crystal; space group; case; functional; result
BN (boron nitride); -; 2D sheet; LAK; formation energy -1.38 eV/atom
CdZnSe₂; P3m1; cell parameters taken from CdZnS₂; r2SCAN; "mean distance to the nearest neighbour 2.413 Å; mean distance from the Se site to its 4 nearest neighbours 2.446 Å"